First-principles data

Crystal & Symmetry & System & Theory & Result \\
\hline
ZnCuP & F-43m & - & PET-OMat-S (machine-learned potential) & lowest zone-center optical phonon frequency (negative if imaginary) 107.7 cm^-1 \\
L12 Ir3Zr & Pm-3m & +3% biaxial strain parallel to (001), zero out-of-plane strain & PBEsol & calculated bandgap energy 0.00 eV \\